DFT results

Crystal & Space group & System & Method & Remark & Result & observed \\
\hline
EuCo8P5 & Pmmn & - & PBE+U & - & largest local magnetic moment (spin contribution) 6.680 μ_B & - \\
ZrTiN2 & P-3m1 & - & MACE-MPA-0 (machine-learned potential) & - & volume 11.2 Å3/atom & - \\
rutile HfO$_2$ & P4$_2$/mnm & - & HSE06@PBE & - & calculated min. direct gap 5.839 eV & HfO2 (phase not stated): smallest direct gap = 5.9 eV \\
GaBiO$_3$ & P6$_3$/mmc & - & PBEsol & - & ΔE$_f$ -1.52 eV per atom & - \\
SnCdSe2 & R3m & - & PBEsol & - & calculated min. direct gap 1.174 eV & - \\
GeRuSe$_4$ & Cmmm & under 0.5 GPa & PBE & - & length of lattice vector a 8.266 Å; b 8.272 Å; c-axis length 3.936 Å; density 6.041 g cm⁻³; mean NN distance 2.500 Å; shortest bond length from Ru to its first coordination sphere 2.480 Å & - \\
NbZr$_2$HfO$_8$ & Cm & - & WC & doubtful & density of states N(E) averaged over approximately E$_F$ ± 0.4 eV 0.287 states/eV per atom & - \\
VNb$_2$TaN$_4$ & R3m & under 3 GPa & SCAN & - & density of states N(E) averaged over approximately E$_F$ ± 0.2 eV 0.583 states/eV per atom & - \\
NbScSr$_2$O$_6$ & P4/mmm & - & PBEsol & - & ΔE$_f$ -3.15 eV per atom & - \\
WTe$_2$ & - & two-dimensional (2D) nanosheet, uniaxial strain of +3% parallel to the shortest primitive vector, no Poisson relaxation & PBE & - & CBM depth below vacuum 3.83 eV & - \\
Cu$_2$BaPBr & I4mm & - & MS2 & - & calculated min. direct gap 0.812 eV & - \\
BiSbO$_4$ & P-4m2 & under 5 GPa & HSEsol & - & calculated E$_{gap}$ 0.00 eV & - \\